We ran PET-OMat-S (machine-learned potential) on Fe2O5 (#12) (remark: not the ground state) and found that its G_Hill is 28.41 GPa, its modulus of elasticity (Hill average) is 74.48 GPa, its VRH Poisson's ratio is 0.310, its isotropic aggregate VP is 5.239 km s⁻¹, its S-wave velocity of the polycrystalline material is 2.747 km s⁻¹ and its θD^el is 398.7 K.